Simulation summary

[PBEsol ΔSCF on r²SCAN+rVV10 geometries] bare amorphous InGaZnO4, surface Zn atom (bonded to 3 O, and to N of the adsorbate; 1.5 Å below the adsorbate-free surface's top heavy atom) beside intact adsorbed trisilylamine, coverage 0.86 per nm² (remark: its lab check passed, but had no case like this; one small patch, and a learned potential made the glass; its calibration, in a metal, may not carry over; at best metastable, as a reacted form is lower): Zn 2p3/2 XPS peak position on a binding-energy scale zeroed at the adsorbate-free surface's vacuum level and calibrated with one measured line = 1027.28 eV
[HSE06 ΔSCF on r²SCAN+rVV10 geometries] fluorinated wurtzite ZnO(10-10), with 11.9 F per nm², surface Zn atom (bonded to 2 F and O, and to Cl of the adsorbate; 1.4 Å below the adsorbate-free surface's top heavy atom) beside reacted HfCl4 (split into Cl3Hf (on F, O and Zn) and Cl (on Zn)), at a coverage of 0.75/nm² (remark: its lab check passed, but had no case like this; the surface is metastable, as it has a lower form; its calibration, in a metal, may not carry over; other products may be lower): Zn 2p3/2 XPS peak position on a binding-energy scale zeroed at the adsorbate-free surface's vacuum level and calibrated with one measured line = 1029.41 eV